Computed values

Compound & Symmetry & measured & Theory & Remark & Theoretical band gap [eV] \\
\hline
Rb2MgHf2O6 & R-3 & - & HSE06 hybrid DFT & - & 5.67 \\
CaSc$_2$Se$_3$ & Immm & - & HSE06 hybrid DFT & - & 0.00 \\
CuGa$_2$Se$_3$I & Cm & - & HSE06 hybrid DFT & - & 1.62 \\
Fe2VSe4 & Cm & - & HSE06 hybrid DFT & - & 0.00 \\
Sr$_2$MnPaS$_6$ & P2$_1$/c & - & HSE06 hybrid DFT & - & 0.52 \\
Mn$_5$Rh$_6$Zn & Immm & - & r2SCAN meta-GGA & - & 0.00 \\
YBSe$_3$ & P2$_1$/c & - & HSE06 hybrid DFT & - & 2.27 \\
AgGaGeS$_4$ & I$\bar{4}$ & AgGaGeS4 (Fdd2): band gap 2.83 eV & HSE06 hybrid DFT & - & 3.07 \\
CrVI6 & C2/c & - & r2SCAN+U+rVV10 & - & 0.75 \\
Li2CaNbF8 & I-4 & - & HSE06 hybrid DFT & - & 3.21 \\
CsCe$_2$AgS$_5$ & I4/mcm & - & HSE06 hybrid DFT & - & 1.08 \\
TbPtP & P$\bar{6}$m2 & - & HSE06 hybrid DFT & 4f levels left out & 0.00 \\
C11H18O3 & P21 & - & HSE06 hybrid DFT & - & 5.73 \\
La$_7$PCl$_{12}$ & R$\bar{3}$ & - & HSE06 hybrid DFT & - & 0.26 \\
K$_5$SbO$_4$Br$_2$ & Amm2 & - & HSE06 hybrid DFT & - & 3.64 \\
U(HPO$_3$)$_2$ & P$\bar{3}$m1 & - & HSE06 hybrid DFT & - & 3.37 \\
Cs$_3$AgTe$_2$O$_8$ & P$\bar{3}$m1 & - & HSE06 hybrid DFT & - & 3.32 \\
alpha-V2O5 & Pmmn & band gap 2.34 eV & GW (G0W0 from r2SCAN) & - & 3.36 \\
Tl$_4$Ce$_3$NpS$_8$ & R$\bar{3}$m & - & HSE06 hybrid DFT & - & 2.35 \\
BiAlTeO$_6$ & P312 & - & HSE06 hybrid DFT & - & 3.88 \\
SrHfAs$_2$ & R3m & - & HSE06 hybrid DFT & - & 0.00 \\
AgGa$_7$Al$_3$ & P3m1 & - & r2SCAN meta-GGA & - & 0.00 \\
LaMgIrGe$_2$ & I$\bar{4}$m2 & - & HSE06 hybrid DFT & - & 0.00 \\
6H-perovskite Ir₂BiBa₃O₉ & - & - & HSE06 hybrid DFT & - & 0.65 \\
RbNaPtCl$_6$ & P312 & - & HSE06 hybrid DFT & - & 3.61 \\
Ba3In2O5Te & P4/mmm & - & GW (G0W0 from HSE06) & - & 1.53 \\
Ba$_3$CdRuO$_6$ & R$\bar{3}$c & - & HSE06 hybrid DFT & - & 1.77 \\
TlHgCrF$_6$ & P312 & - & HSE06 hybrid DFT & - & 3.97 \\
Hf$_2$ON$_2$ & I4/mmm & - & HSE06 hybrid DFT & - & 3.02 \\
Cs3Li2GaMo4O16 & I-42d & - & HSE06 hybrid DFT & - & 5.74 \\
ZrV$_4$W & F$\bar{4}$3m & - & r2SCAN meta-GGA & - & 0.00 \\
SrHgSiS$_4$ & Ama2 & - & HSE06 hybrid DFT & - & 2.94 \\